DFT results

tetragonal NiCaGe in I4_1md, No. 109 | DFT-r2SCAN | σ_abs/V for a small spherical nanoparticle in water at λ = 400–700 nm 23 μm²/μm³ | σ_abs/V for a small spherical nanoparticle in water at λ = 700–1350 nm 7.3 μm²/μm³
Sc2Ge in P4/nmm | DFT-r2SCAN | σ_abs/V for a small spherical nanoparticle in water at λ = 400–700 nm 15 μm²/μm³ | σ_abs/V for a small spherical nanoparticle in water at λ = 700–1350 nm 4.4 μm²/μm³
hexagonal V5Si3B in P6_3/mcm, No. 193 | DFT-r2SCAN | σ_abs/V for a small spherical nanoparticle in water at λ = 400–700 nm 15 μm²/μm³ | σ_abs/V for a small spherical nanoparticle in water at λ = 700–1350 nm 5.2 μm²/μm³
orthorhombic Pd4Sr3Ge4 in Immm, No. 71 | DFT-r2SCAN | σ_abs/V for a small spherical nanoparticle in water at λ = 400–700 nm 30 μm²/μm³ | σ_abs/V for a small spherical nanoparticle in water at λ = 700–1350 nm 9.2 μm²/μm³
tetragonal Ir2HfMg in P4/mmm, No. 123 | DFT-r2SCAN | σ_abs/V for a small spherical nanoparticle in water at λ = 400–700 nm 15 μm²/μm³ | σ_abs/V for a small spherical nanoparticle in water at λ = 700–1350 nm 4.1 μm²/μm³
Mg3Cu4Al7 in C2/m | DFT-r2SCAN | σ_abs/V for a small spherical nanoparticle in water at λ = 400–700 nm 8.0 μm²/μm³ | σ_abs/V for a small spherical nanoparticle in water at λ = 700–1350 nm 2.8 μm²/μm³
hexagonal SnSmLi in P6_3mc, No. 186 | DFT-r2SCAN | σ_abs/V for a small spherical nanoparticle in water at λ = 400–700 nm 18 μm²/μm³ | σ_abs/V for a small spherical nanoparticle in water at λ = 700–1350 nm 4.9 μm²/μm³
rhombohedral In2Au15Ca2 in R-3m, No. 166 | DFT-r2SCAN | σ_abs/V for a small spherical nanoparticle in water at λ = 400–700 nm 24 μm²/μm³ | σ_abs/V for a small spherical nanoparticle in water at λ = 700–1350 nm 3.7 μm²/μm³
La2Zn4AlGe3 in P-4m2 | DFT-r2SCAN | σ_abs/V for a small spherical nanoparticle in water at λ = 400–700 nm 12 μm²/μm³ | σ_abs/V for a small spherical nanoparticle in water at λ = 700–1350 nm 4.6 μm²/μm³
rhombohedral PtV8Nb3 in R3m, No. 160 | DFT-r2SCAN | σ_abs/V for a small spherical nanoparticle in water at λ = 400–700 nm 11 μm²/μm³ | σ_abs/V for a small spherical nanoparticle in water at λ = 700–1350 nm 3.2 μm²/μm³
Hf2AgAu in P4mm | DFT-r2SCAN | σ_abs/V for a small spherical nanoparticle in water at λ = 400–700 nm 10 μm²/μm³ | σ_abs/V for a small spherical nanoparticle in water at λ = 700–1350 nm 4.4 μm²/μm³
tetragonal Nb4KO6 in P4/mmm, No. 123 | DFT-r2SCAN | σ_abs/V for a small spherical nanoparticle in water at λ = 400–700 nm 18 μm²/μm³ | σ_abs/V for a small spherical nanoparticle in water at λ = 700–1350 nm 7.3 μm²/μm³
tetragonal GaAg3Ca4 in P4/mmm, No. 123 | DFT-r2SCAN | σ_abs/V for a small spherical nanoparticle in water at λ = 400–700 nm 39 μm²/μm³ | σ_abs/V for a small spherical nanoparticle in water at λ = 700–1350 nm 5.9 μm²/μm³
orthorhombic Pd3SrGe in Imma, No. 74 | DFT-r2SCAN | σ_abs/V for a small spherical nanoparticle in water at λ = 400–700 nm 18 μm²/μm³ | σ_abs/V for a small spherical nanoparticle in water at λ = 700–1350 nm 7.8 μm²/μm³
Y2Pt4ZnAl3 in P-4m2 | DFT-r2SCAN | σ_abs/V for a small spherical nanoparticle in water at λ = 400–700 nm 26 μm²/μm³ | σ_abs/V for a small spherical nanoparticle in water at λ = 700–1350 nm 5.0 μm²/μm³
orthorhombic CuHf4C2 in Cmcm, No. 63 | DFT-r2SCAN | σ_abs/V for a small spherical nanoparticle in water at λ = 400–700 nm 18 μm²/μm³ | σ_abs/V for a small spherical nanoparticle in water at λ = 700–1350 nm 6.4 μm²/μm³
LaMg6Ge2 in P4/mmm | DFT-r2SCAN | σ_abs/V for a small spherical nanoparticle in water at λ = 400–700 nm 12 μm²/μm³ | σ_abs/V for a small spherical nanoparticle in water at λ = 700–1350 nm 3.8 μm²/μm³
La6RhSe3S2 in C2/m | r²SCAN+rVV10 | σ_abs/V for a small spherical nanoparticle in water at λ = 400–700 nm 19 μm²/μm³ | σ_abs/V for a small spherical nanoparticle in water at λ = 700–1350 nm 16 μm²/μm³
orthorhombic Pt2RhY5 in Pbam, No. 55 | DFT-r2SCAN | σ_abs/V for a small spherical nanoparticle in water at λ = 400–700 nm 22 μm²/μm³ | σ_abs/V for a small spherical nanoparticle in water at λ = 700–1350 nm 5.8 μm²/μm³
Pd8SbSe2 in C2/m | DFT-r2SCAN | σ_abs/V for a small spherical nanoparticle in water at λ = 400–700 nm 19 μm²/μm³ | σ_abs/V for a small spherical nanoparticle in water at λ = 700–1350 nm 4.2 μm²/μm³
tetragonal GaZnFeMn in I-4m2, No. 119 | DFT-r2SCAN | σ_abs/V for a small spherical nanoparticle in water at λ = 400–700 nm 18 μm²/μm³ | σ_abs/V for a small spherical nanoparticle in water at λ = 700–1350 nm 6.5 μm²/μm³
rhombohedral Pt8Ca3Ge in R3m, No. 160 | DFT-r2SCAN | σ_abs/V for a small spherical nanoparticle in water at λ = 400–700 nm 15 μm²/μm³ | σ_abs/V for a small spherical nanoparticle in water at λ = 700–1350 nm 5.8 μm²/μm³
Sc2AgAu in P4/mmm | DFT-r2SCAN | σ_abs/V for a small spherical nanoparticle in water at λ = 400–700 nm 27 μm²/μm³ | σ_abs/V for a small spherical nanoparticle in water at λ = 700–1350 nm 9.9 μm²/μm³
monoclinic NiZrHfP in P2_1/m, No. 11 | DFT-r2SCAN | σ_abs/V for a small spherical nanoparticle in water at λ = 400–700 nm 14 μm²/μm³ | σ_abs/V for a small spherical nanoparticle in water at λ = 700–1350 nm 6.6 μm²/μm³
tetragonal AlHfSc2N in P4/mmm, No. 123 | DFT-r2SCAN | σ_abs/V for a small spherical nanoparticle in water at λ = 400–700 nm 11 μm²/μm³ | σ_abs/V for a small spherical nanoparticle in water at λ = 700–1350 nm 4.0 μm²/μm³
orthorhombic ZnLa in Pmma, No. 51 | DFT-r2SCAN | σ_abs/V for a small spherical nanoparticle in water at λ = 400–700 nm 18 μm²/μm³ | σ_abs/V for a small spherical nanoparticle in water at λ = 700–1350 nm 4.7 μm²/μm³
monoclinic Ga2ZnCu2Pt2 in C2/m, No. 12 | DFT-r2SCAN | σ_abs/V for a small spherical nanoparticle in water at λ = 400–700 nm 20 μm²/μm³ | σ_abs/V for a small spherical nanoparticle in water at λ = 700–1350 nm 4.7 μm²/μm³
monoclinic SnZr4Te5 in C2/m, No. 12 | r²SCAN+rVV10 | σ_abs/V for a small spherical nanoparticle in water at λ = 400–700 nm 16 μm²/μm³ | σ_abs/V for a small spherical nanoparticle in water at λ = 700–1350 nm 7.4 μm²/μm³
tetragonal ordered Ta0.8Nb0.2Ru in P4/mmm, No. 123 | DFT-r2SCAN | σ_abs/V for a small spherical nanoparticle in water at λ = 400–700 nm 8.4 μm²/μm³ | σ_abs/V for a small spherical nanoparticle in water at λ = 700–1350 nm 5.2 μm²/μm³
tetragonal Pt5HfGe in P4/mmm, No. 123 | DFT-r2SCAN | σ_abs/V for a small spherical nanoparticle in water at λ = 400–700 nm 7.6 μm²/μm³ | σ_abs/V for a small spherical nanoparticle in water at λ = 700–1350 nm 2.0 μm²/μm³
orthorhombic In2Sc in Pnma, No. 62 | DFT-r2SCAN | σ_abs/V for a small spherical nanoparticle in water at λ = 400–700 nm 15 μm²/μm³ | σ_abs/V for a small spherical nanoparticle in water at λ = 700–1350 nm 5.3 μm²/μm³
rhombohedral In4LaSr2Ba in R-3m, No. 166 | DFT-r2SCAN | σ_abs/V for a small spherical nanoparticle in water at λ = 400–700 nm 25 μm²/μm³ | σ_abs/V for a small spherical nanoparticle in water at λ = 700–1350 nm 6.4 μm²/μm³